DFT results

compound, case, functional, remark, "Ga 2p3/2 binding energy (referenced to the vacuum level of the adsorbate-free surface, calibrated to one measured line) [eV]"
"OH-covered β-Ga2O3(010) (terminal hydroxyl density 5.8 nm⁻², bridging hydroxyl density 5.8 nm⁻²)", "surface Ga atom (bonded to 5 O, and to Cl of the adsorbate; 1.7 Å below the adsorbate-free surface's top heavy atom) beside reacted HCl (split into Cl (on Ga) and H (on O)), adsorbed at a surface density of 0.73 × 10¹⁴ per cm²", PBEsol ΔSCF on r2SCAN+rVV10 geometries, "its lab check passed, but had no case like this; its calibration, in a metal, may not carry over; other products may be lower", 1122.24